- Y3Mn2Ge7 (space group Cmmm), Si incorporated on the Ge sublattice (site 2 of 4), 14.3% Si-doped: DFT (r2SCAN) a-axis length 4.200 angstrom, unit-cell edge length b 24.94 angstrom, lattice constant c 4.242 angstrom, mean dopant–nearest-neighbour distance 2.249 angstrom, relative change in volume per atom -1.087 %